Simulation summary

hexagonal Mo$_{3}$Co$_{3}$Ge$_{2}$Si (space group P$\bar{6}$, hexagonal) / DFT (PBE) (remark: doubtful: it includes the strain energy of another functional's geometry) / enthalpy of formation: -0.20 eV/atom
hexagonal WSiC$_{2}$ (space group P6$_{3}$mc, hexagonal), +1.5% isotropic strain within the (0001) plane / PET-OMat-S (machine-learned potential) / lowest optical phonon frequency at Γ (imaginary shown as negative): 56.99 cm⁻¹